Calculated properties

[RPBE on rescaled r²SCAN geometries] cubic Mo3Si [No. 223], O_i defect, 1 bar O2 atmosphere, in the absence of compound formation (remark: not checked against measurements): log10 of the oxygen solubility (atoms per host atom) at 100 °C = -18.0, log10 of the oxygen solubility (atoms per host atom) at 400 °C = -11.9, log10 of the oxygen solubility (atoms per host atom) at 800 °C = -9.1
[ωB97M-V//ωB97X-D3(BJ)] the gas-phase dissociation PH2(NMe2)⁺ → PH(NMe2)⁺ + H (remark: not checked against measurements): E_diss at 0 K = 1.94 eV
[r²SCAN+rVV10] hydroxylated m-ZrO2(-111), bridging OH coverage 4.5 nm⁻², bis(cyclopentadienyl)ruthenium adsorbed, supercell area of 1.33 nm²: nearest-neighbor distance from the molecule's H to surface Zr = 2.57 Å, Bader net charge of the adsorbate = 0.03 e
[PBE0-D3(BJ)] gas-phase reaction AlH2(vinyl) → AlH3 + C2H2 (remark: not checked against measurements): molar enthalpy of reaction, Δ_rH_m, at 298 K = 204.5 kJ mol⁻¹, ΔS(298 K, 1 bar) for the reaction = 119 J/(mol K)
[PBEsol on rescaled r²SCAN geometries (VASP)] cubic AlP [No. 216], Al-site Mg at the (111) ISF, net charge -1, measured from its energy in the bulk on whichever side of the polar fault is lower in energy (remark: not checked against measurements; uncertain by about 0.005 eV from the potential step across the fault): segregation energy in a hexagonally stacked layer 0.4 Å from the fault centre towards the cation face = -0.008 eV, site energy E_site in hexagonal (ABA) stacking at a distance of 2.8 Å from the central plane of the fault in the anion-face direction = -0.018 eV
[r²SCAN ΔSCF on r²SCAN+rVV10 geometries] Si(111), with one Cl on each top Si atom, C atom (in C2H6In; bonded to 3 H and In; one of 2 alike) of reacted InMe3 (split into C2H6ClIn (with Cl from the slab, with no bond to the surface) and CH3 (on Si)), coverage 0.87 per nm² (remark: its lab check passed, but had no case like this; other products may be lower): carbon 1s ionisation energy referred to the adsorbate-free surface's vacuum level after calibration against a single measured line = 288.80 eV
[optB88-vdW//rev-vdW-DF2] CH3CH* fragmentation step giving CH3* + CH* on an Pt(111) slab (remark: the same calculation in rev-vdW-DF2 missed its lab check): forward activation barrier from the adsorbed reactant = 1.24 eV
[r2SCAN meta-GGA] Al substituting for Ti at the (131) twin boundary in C54 TiSi2, substituting for Ti 2.6 Å from the boundary plane, one solute atom per 0.73 nm², with a the shortest axis and c the longest (remark: not checked against measurements): solute binding energy relative to a substitutional site in bulk TiSi2, negative if bound = -0.04 eV
[RPBE//rev-vdW-DF2] tetragonal NbAl3 [No. 139], (211) face, outer planes as cut: Al/Al/Nb/Al at depths of 0.0/0.4/0.8/1.3 Å, axes: 3.8 × 3.8 × 8.6 Å (remark: not checked against measurements): E_surf (at mid-range chemical potentials) = 2.0 J/m^2
[ωB97M-V//ωB97X-D3(BJ)] Al(CF3)⁻ + Cl dissociation channel of isolated Al(CF3)Cl⁻ (remark: not checked against measurements): E_diss at 0 K = 5.26 eV
[r2SCAN meta-GGA] α-Al2O3 [R-3c], interstitial Ru, net spin 1 μB at charge +1 and 2 μB at charge 0 (remark: the spin is unsure; this method missed its lab check): (+/0) defect level above the top of the valence band = 5.34 eV, (+/0) defect level below the bottom of the conduction band = 1.82 eV
[LC-ωPBE-D3(BJ)/SMD//B3LYP-D4] oxidative attack of peracetic acid on the Si–Ge bond of SiH2(OH)–Ge(SiH3)3 (a cluster mimicking SiGe) in aqueous medium, with 3 extra water molecules treated explicitly, 1 mol L⁻¹ etchant, oxidation via a multistep mechanism (remark: this method missed its lab check; ωB97M-V's barriers for Ge and SiGe are far above those from measured etch rates): maximum Gibbs energy rise from the reactants or any minimum to a later transition state at 25 °C = 91.8 kJ mol⁻¹, per-bond log10 TST rate (rate in s⁻¹) for 1 M etchant at T = 25 °C = -3.3
[r²SCAN+rVV10 + transition-state theory with a kT/h prefactor] Si DB backed by three O atoms near the Si0.75Ge0.25(001)/SiO2 interface, Si0.75Ge0.25 strained to Si, 3.6 Å into the amorphous SiO2 from interface 2, total charge 0, reaction: Si-Cl + H2O → Si-OH + HCl (remark: one path at one site in one model; not checked against measurements): log10 of the ZPE-corrected reverse rate constant in s⁻¹ at 125 °C = -4.8, log10 of the ZPE-corrected reverse rate constant in s⁻¹ at 400 °C = 2.7
[transition-state theory on HSE06-D3(BJ)//r²SCAN+rVV10 (no better than guessing on published processes)] amorphous WO3 with 4.1 OH per nm² (a model of tungsten's native oxide) versus amorphous HfO2 with 6.7 OH per nm², initial uptake of tetrakis(dimethylamido)hafnium after the inhibitor acetylacetone (enol) (100 Pa; a layer with a one-molecule gap in each cell wherever it stays), precursor at 10 Pa (remark: r2SCAN+rVV10 missed its lab check on sticking probabilities; first steps on ideal surfaces, not a film's selectivity; one patch of a glass that a learned potential made; the limits are for a further step that takes 1 s or no time; this approach missed its lab check on selectivity; uptake on HfO2 is rough; uptake on oxidised W is rough): lower limit of log10 of the uptake rate on oxidized W over that on HfO2 at 150 °C = 7.1, lower limit of log10 of the uptake rate on oxidized W over that on HfO2 at 250 °C = 7.8, lower limit of log10 of the uptake rate on oxidized W over that on HfO2 at 350 °C = 8.2, upper limit of the base-10 logarithm of the uptake rate on oxidised tungsten relative to HfO2 at 150 °C = 17.8, upper limit of the base-10 logarithm of the uptake rate on oxidised tungsten relative to HfO2 at 250 °C = 17.3, upper limit of the base-10 logarithm of the uptake rate on oxidised tungsten relative to HfO2 at 350 °C = 16.2
[transition-state theory on r²SCAN+rVV10] clean Ru(0001) surface, tetrakis(dimethylamido)hafnium adsorbed on a full inhibitor layer of methanethiol (bound by MeSH → CH3S* + ½ H2; 6.3 per nm²), 1.57 nm² surface unit cell, gas-phase pressure of 10 Pa (remark: not checked against measurements; with estimated vibrations): lg θeq for molecular adsorption at 250 °C, with no reactions considered = -9.1
[ωB97M(2)//PBE0-D3(BJ)] gas-phase reaction SnHEt3 → SnHEt2 + Et: DH_298 (bond dissociation enthalpy) = 275.9 kJ mol⁻¹
[RPBE + transition-state theory with a kT/h prefactor] near-interface Si dangling bond backed by three N, Si3N4 on the polar faces of GaN, 1.0 Å into the amorphous Si3N4 from interface 2, the N face, (000-1), of GaN against Si3N4, total charge 0, reaction: Si-H + H2O → Si-OH + H2 (remark: one path at one site in one model; not checked against measurements): log10(kf/s⁻¹) with zero-point energy correction at 125 °C = -6.9, log10(kf/s⁻¹) with zero-point energy correction at 400 °C = 1.4, log10 of the ZPE-corrected reverse rate constant in s⁻¹ at 125 °C = -4.0, log10 of the ZPE-corrected reverse rate constant in s⁻¹ at 400 °C = 3.2
[r²SCAN+rVV10] tetragonal (P42/nmc) HfO2 co-doped with 6.25 at.% Al and 6.25 at.% Nb (cation basis), coherent with the (001) plane of the polar phase at 0% biaxial strain, in its own most stable orientation, one SQS supercell (Hf28Al2Nb2O64) (remark: not checked against measurements; the tetragonal cell is distorted, and is tetragonal only on average): shortest lattice parameter of the pseudocubic cell = 4.979 Å, bpc (apc ≤ bpc ≤ cpc) = 5.070 Å, longest pseudocubic lattice constant = 5.235 Å
[DFT (PBEsol)] α-cristobalite SiO2(101) with a single-silanol density of 4.9 nm⁻², band of the scissor of NH2 bonded to Mo (one mode per cell) at the reacting site after the step O-MoCl4* + NH3 → O-MoCl3(NH2)* + HCl (earlier: MoCl5 binds at O-H and loses Cl as HCl), simulation cell of 1.6 nm² (remark: such values missed their lab check in r2SCAN+rVV10; the product may have lower forms): harmonic normal-mode frequency = 1467 cm^-1
[r²SCAN-D4//ωB97X-D3(BJ)] gaseous Nb(SH)2, name: bis(sulfanyl)niobium (remark: not checked against measurements; a ground state's spin is unsure): electron affinity E(optimized neutral) − E(optimized anion) = 1.46 eV, negative-ion vertical detachment energy = 1.90 eV
[r2SCAN meta-GGA] interstitial H in a stack of orthorhombic Hf0.5Zr0.5O2 between TiN(111) electrodes with 5.6 more O per nm², 2.5 Å from the electrode's outer plane at interface 1, 6.3×10¹³ per cm² (remark: one site in one model; the oxide holds a little charge at the Fermi level; only its sign was checked against measurements): electron injection barrier shift (positive = EWF increase) = 0.14 eV
[RPBE on rescaled r²SCAN geometries] cubic V [No. 229], C_i defect, minimum-energy position, CN = 6 (C–V), via dissociation of CH4 into dissolved C and free H2 (remark: the same calculation in r2SCAN missed its lab check on heats of solution; run without spin, though r2SCAN would give the crystal moments): solution energy E_sol excluding zero-point energy = 0.42 eV, impurity solution energy after r2SCAN zero-point correction = -0.11 eV
[ωB97X-D3(BJ)] precursor complex for gas-phase conversion of HfCl4 and Si(OSiH3)3 into HfCl3 and SiCl(OSiH3)3, doublet; second reactant: a molecular model of an E′ centre, which is a threefold Si with an unpaired electron; surface modeled: silica: r_Hf–Cl (bond cleaved in the reaction) = 2.37 Å, Mayer bond index of the Hf-Cl bond that the reaction cleaves = 0.99, Si–Cl distance (bond formed in the reaction) = 3.22 Å, bond order (Mayer) of the Si–Cl bond formed on going from reactants to products = 0.08
[B2GP-PLYP-D3(BJ)//ωB97X-D3(BJ)] gas-phase SiH3⁺ formation via e⁻ + Si(SiH3)F3 → SiF3 + SiH3⁺ + 2e⁻ (remark: not checked against measurements): thermodynamic energy threshold E_thr at 0 K = 11.51 eV
[HSE06 hybrid DFT] Y adatom on a freestanding 2H-MoTe2 monolayer (remark: the defect holds the carrier little better than the perfect sheet does; a charge is only barely stable; such values missed their lab check): (0/-) defect level above the top of the valence band = 1.47 eV, (0/-) defect level below the bottom of the conduction band = 0.10 eV, (0/-1) charge transition level relative to the vacuum level = -3.74 eV
[PBE0-D3(BJ)//ωB97X-D3(BJ)] gas-phase ion-pair formation e⁻ + AlMe2(dmp) → AlMe2⁻ + dmp⁺ (rearranged) + e⁻, dmp: 3-dimethylaminopropyl (remark: not checked against measurements): thermodynamic energy threshold E_thr at 0 K = 8.45 eV
[a collision-limit estimate on CCSD(T)//PBE0-D3(BJ)] the gas-phase reaction Ta(OH) → Ta + OH (remark: not checked against measurements; spin-orbit coupling is treated only roughly; a large T1 diagnostic; the program warned about an electronic state): upper-limit estimate of log10(k∞ / s⁻¹) at T = 200 °C = -33.9, upper-limit estimate of log10(k∞ / s⁻¹) at T = 300 °C = -25.2, upper-limit estimate of log10(k∞ / s⁻¹) at T = 400 °C = -19.1
[HSE06 ΔSCF on r²SCAN geometries] amorphous In-Ga-Zn oxide (In:Ga:Zn = 1:3:6), Zn atom (neighbours O at 1.85, 1.90 and 1.91 Å; nearest metal Zn at 2.97 Å; 2.32 Å from the defect) at an O vacancy (charge +2; the missing O was bonded to 1 In, 2 Ga and 1 Zn; nearest metals Zn at 2.3 Å, In at 2.6 Å, Ga at 2.8 Å, Ga at 2.9 Å and Ga at 3.1 Å) (remark: not checked against measurements; a learned potential made the glass; without the cell's charged background, about 0.2 eV higher per unit of positive charge): core-electron binding energy shift ΔCEBE of Zn 2p from the Zn mean in the defect-free film = 0.88 eV
[LAK on r²SCAN geometries] non-crystalline InGaZnO4 formed by cooling at 3 kelvin per picosecond, Ga atom (bonded to 4 O; 3.22 Å from the defect) at interstitial H (charge -1; as a hydroxyl; nearest metals Zn at 2.5 Å, Zn at 2.6 Å, Ga at 2.7 Å, Zn at 2.8 Å and Ga at 3.2 Å) (remark: such values missed their lab check; a learned potential made the glass; metals trap two of the electrons, and in HSE06 such forms are almost never as stable as charge +1; includes a lasting rearrangement of the glass; the sign means little, as η is near 1): ⁷¹Ga quadrupolar coupling constant C_Q = 8.2 MHz
[PBE0-D3(BJ) on r²SCAN+rVV10 geometries] OSG (SiCOH) with one methyl group per three Si atoms (modeled as Si30C10O55H30), reaction Si-O + NH3 → Si-NH2 + H-O of one molecule with one Si-O bond, for a single site chosen for its low-energy product, bond length 1.63 Å, the Si under attack bound to 3 O and 1 C and the departing O to 2 Si at 151° to that bond (remark: not checked against measurements; the glass is a bond-switching model): reactant complex energy with respect to the isolated molecule and the empty glass = -0.20 eV
[a collision-limit estimate on PBE0-D3(BJ)] the gas-phase reaction PH2(NiPr2) → PH2 + NiPr2 (remark: not checked against measurements): upper-limit estimate of log10(k∞ / s⁻¹) at T = 200 °C = -9.3, upper-limit estimate of log10(k∞ / s⁻¹) at T = 300 °C = -4.3, upper-limit estimate of log10(k∞ / s⁻¹) at T = 400 °C = -0.9
[DFT (PBEsol)] P substituting for Co at the Σ11 (113)[1-10] symmetric tilt grain boundary in fluorite CoSi2, one solute atom per 0.94 nm² (remark: not checked against measurements; the solute relaxes over 1 Å off that site): segregation energy at the most stable site, relative to a substitutional site in bulk CoSi2 (negative = favorable segregation) = -0.28 eV